amorphous InGaZnO4 of low density (5.53 g/cm³), Ga atom (bonded to 4 O; 3.79 Å from the defect) at interstitial H (charge -1; as H on metal; nearest metals Zn at 1.7 Å, In at 1.9 Å, Ga at 3.1 Å, Ga at 3.4 Å and Zn at 3.4 Å) by LAK on r²SCAN geometries (remark: such values missed their lab check; a learned potential made the glass; usually not the lowest form at this charge) → nuclear quadrupole coupling constant C_Q of ⁷¹Ga -23.0 MHz
amorphous In-Ga-Zn oxide (In:Ga:Zn = 1:3:2), Ga atom (bonded to 5 O; to 6 O without the defect; 3.88 Å from the defect) at interstitial H (charge -1; as H on metal; nearest metals In at 1.8 Å, Zn at 2.0 Å, In at 2.8 Å, Ga at 2.9 Å and Zn at 3.2 Å) by HSE06 on r²SCAN geometries (remark: such values missed their lab check; a learned potential made the glass; usually not the lowest form at this charge) → nuclear quadrupole coupling constant C_Q of ⁷¹Ga 20.3 MHz